Simulation summary

alpha-quartz SiO2 in P3221, N on O's site next to interstitial F, net spin 1 μB at charge -1 and 0 μB at charge -2 by HISS (remark: it has rearranged away from the named sites; the pair isn't bound at some charges; one vibration describes it poorly; such values missed their lab check) -> Huang Rhys factor (charge -1, from the geometry of charge -2) 54, effective phonon energy (charge -1, along the -1/-2 configuration coordinate) 26 meV, Huang Rhys factor (charge -2, from the geometry of charge -1) 74, effective phonon energy (charge -2, along the -1/-2 configuration coordinate) 31 meV, emission width at 0 K (electron capture at charge -1) 0.51 eV, emission width at 0 K (hole capture at charge -2) 0.48 eV
monoclinic hafnium oxide in No. 14, Y<sub>Hf</sub>–F<sub>O</sub>, charge +1, spin 1/2, on the O site with 3 Hf at a mean 2.08 Å, about C1 symmetry, nucleus: F with 2 Hf at 2.11 to 2.26 Å and 1 Y at 2.23 Å, part of the defect, 2.82 Å from the atom with the most spin by r2SCAN on HSE06 geometries (remark: in a test radical the isotropic part was over 25% off the all-electron value) -> isotropic ¹⁹F hyperfine coupling a 0.56 MHz, axial ¹⁹F hyperfine coupling b (A∥ = a + 2b) 4.51 MHz
cubic Mo<sub>3</sub>Si (trimolybdenum silicide) in No. 223, Rh<sub>Mo</sub> center by RPBE on r2SCAN geometries (remark: not checked against measurements) -> solution energy (against bulk Rh and bulk Mo) 0.63 eV
wurtzite AlN (0001) slab model (space group P63mc, 7 cation layers, no substrate), 2×2 supercell, 3 × (OH⁻ on the +P face, H⁺ on the −P face), 1 La_Al per 33 Å² cell in the outermost −P cation layer by PBEsol on r2SCAN+rVV10 geometries (remark: not checked against measurements; includes a lasting rearrangement of the host) -> solution energy (taking up rock-salt LaN and giving off wurtzite AlN) 1.462 eV per La